DFT results

WC run on SnCdS2 (space group P4/mmm), on the lattice of SnGeS2 (remark: doubtful) finished: average Fermi velocity = 6.614 10⁵ m/s